{"formula": "C2H6N8O4", "sg": "P-1", "xc": "r²SCAN+rVV10", "n(N 2p) per atom summed over filled states": 2.9, "occupied N 2p band center relative to the valence band maximum [eV]": -5.39}
{"formula": "YVMnGe2", "sg": "I-4m2", "xc": "r2SCAN", "average QTAIM charge of Y [e]": 1.68, "average QTAIM charge of V [e]": 0.78, "average QTAIM charge of Mn [e]": 0.24, "average QTAIM charge of Ge [e]": -1.35}
{"formula": "SrRh4Zn8", "sg": "I4/mmm", "xc": "r2SCAN", "hyperbolic bandwidth [eV]": 0.00, "interband ε2 averaged over 800–2500 nm": 29}
{"formula": "Ti5PdZn2", "sg": "I4/mmm", "xc": "r2SCAN", "abs. cross section per particle volume (small sphere in water, 400–700 nm) [μm²/μm³]": 15, "abs. cross section per particle volume (small sphere in water, 700–1350 nm) [μm²/μm³]": 4.8}
{"formula": "TaNiTe2", "sg": "P3m1", "xc": "r²SCAN+rVV10", "absolute value of the spin moment μS at the Ta site (SOC included) [μ_B]": 0.26, "total spin magnetic moment with spin-orbit coupling [μB per formula unit]": 0.59}
{"formula": "θ-dinickel silicide", "xc": "r2SCAN", "remark": "metallic, and in good metals electrons carry most of the heat", "K/G": 3.35, "vl [km s⁻¹]": 6.49, "transverse sound velocity [km s⁻¹]": 3.00, "mean sound velocity vm [km s⁻¹]": 3.38, "Debye temperature TD [K]": 457, "minimum lattice thermal conductivity [W m⁻¹ K⁻¹]": 1.4}
{"formula": "Sr2OsO5(OH)", "sg": "P1", "xc": "HSE06", "theoretical direct band gap [eV]": 1.66}
{"formula": "Sr2CoPdO5", "sg": "Cmc2_1", "xc": "r²SCAN+U", "avg. Bader vol. (Sr) [Å³]": 15.4, "avg. Bader vol. (Co) [Å³]": 10.5, "avg. Bader vol. (Pd) [Å³]": 12.0, "avg. Bader vol. (O) [Å³]": 12.7}
{"formula": "C8H16Cl2O4Pu", "sg": "P-1", "xc": "r²SCAN+rVV10", "valence band edge splitting ΔEv between spin channels [eV]": 0.10, "width of the fully spin-polarized energy window above the CBM [eV]": 0.26}
{"formula": "Bi2SF4", "sg": "P4_2/mnm", "xc": "HSE06", "theoretical direct band gap [eV]": 2.50, "theoretical Eg^SOC [eV]": 1.44, "theoretical smallest direct gap including spin–orbit coupling (SOC) [eV]": 1.51}
{"formula": "Pd8Ge2Si", "sg": "C2/m", "xc": "r2SCAN", "intensity reflection coefficient at 450 nm [%]": 50, "intensity reflection coefficient at 550 nm [%]": 55, "intensity reflection coefficient at 633 nm [%]": 58, "intensity reflection coefficient at 650 nm [%]": 57}
{"formula": "K3MnSc3Se8", "sg": "R-3m", "xc": "r²SCAN+rVV10", "me* (DOS) [m_e]": 0.93, "conduction band effective density of states Nc at 300 K [per cm³]": 2.3e+19, "separation between the lowest conduction band and the next one of the same spin [eV]": 0.34, "hole effective mass [m_e]": 0.61, "mh* (DOS) [m_e]": 1.5, "300 K effective density of valence-band states NV [per cm³]": 4.4e+19}